Computed values

Calculations on the gas-phase metathesis RhCl3 + Al(N(CH3)2)3 → Rh(N(CH3)2)Cl2 + Al(N(CH3)2)2Cl with ωB97X-D3(BJ) (remark: a ground state's spin is unsure) yield a length of the reacting Rh–Cl bond in the first reactant of 2.16 Å, a Mayer bond order in reactant 1 of the Rh–Cl bond involved in the reaction of 1.09 and a Hirshfeld charge of Rh in the first reactant of 0.47 e.